{"formula": "marcasite-type OsP₂", "case": "+1.6% axial strain in the [010] direction", "xc": "DFT (PBE)", "remark": "doubtful", "ε(0)": 30}
{"formula": "ScBN₂", "sg": "P3m1", "xc": "DFT (PBEsol)", "ε(0)": 34}